## Hf4Bi3Sb5 (#42)
HSE12s+SOC results
E_mix (ref. HfSb2 and HfBi2, both P4/nmm): 1.883 meV per atom

## Hf4Bi5Sb3 (#42)
r²SCAN+SOC results
E_mix (ref. HfSb2 and HfBi2, both P4/nmm): 4.274 meV per atom